DFT results

| formula | space group | system | method | remark | hafnium-177 hyperfine interaction tensor eigenvalue closest to zero [MHz] | ¹⁷⁷Hf principal hyperfine coupling constant (middle by magnitude) [MHz] | largest-magnitude principal value of the ¹⁷⁷Hf hyperfine tensor [MHz] |
|---|---|---|---|---|---|---|---|
| HfO2 | Pca21 | vacancy of Hf next to a vacancy of O, charge -1, spin 1/2, on the O site with 3 Hf at a mean 2.10 Å, about C1 symmetry, nucleus: Hf with 7 O at 2.06 to 2.25 Å, 3.79 Å from the atom with the most spin | HSE06 | this charge is never the stable one; the electron may be partly the host's own; the isotropic part lacks core polarization | -3.30 | -6.59 | -6.82 |